{"compound": "rutile stannic oxide", "system": "complex of a gallium dopant on a tin site and a niobium dopant on a tin site (GaSn–NbSn), charge +1, spin 1/2, about Cs symmetry, nucleus: Nb with 6 O at 1.86 to 2.09 Å, part of the defect, 4.81 Å from the atom with the most spin", "method": "r2SCAN on HSE06 geometries", "remark": "not checked against measurements", "⁹³Nb quadrupole coupling constant e²Qq/h [MHz]": 48.8}